Calculated properties

HSE06 hybrid DFT run on Aurivillius-phase SrBi2Ta2O9 (space group Cmc21) finished: electronic contribution to the dielectric constant = 4.87, refr. index = 2.21, double refraction = 0.035, reflectance in the transparent region below the gap = 0.142, electronic polarizability αe = 26.1 Å³ per formula unit; vs experiment: electronic permittivity = 5.3; SrBi2Ta2O9 (Cmc21): refractive index = 2.25 (film, at 1064 nm)
HSE06 hybrid DFT run on LaTaN₃ (space group Cm) finished: electronic contribution to the dielectric constant = 8.11, refr. index = 2.85, double refraction = 0.089, reflectance in the transparent region below the gap = 0.231, electronic polarizability αe = 11.4 Å³ per formula unit
HSE06 hybrid DFT run on full-Heusler Fe₂VAl finished: electronic contribution to the dielectric constant = 24.9, refr. index = 4.99, double refraction = 0.000, reflectance in the transparent region below the gap = 0.444, electronic polarizability αe = 9.60 Å³ per formula unit
r2SCAN meta-GGA run on Ca₄YO(BO₃)₃ (space group Cm) finished: electronic contribution to the dielectric constant = 3.02, ionic contribution to the dielectric constant = 7.14, refr. index = 1.74, double refraction = 0.037, reflectance in the transparent region below the gap = 0.073, electronic polarizability αe = 21.4 Å³ per formula unit; vs experiment: size of the birefringence = 0.041 (single crystal, at 1064 nm); Ca4YO(BO3)3 (Cm): refractive index = 1.6844 (single crystal, at 1061 nm, least principal value, Nd-doped)